Within DFT (r2SCAN), tetragonal Ta8Ni3Pt intermetallic [#89] is found to have an incompressibility of 236 GPa.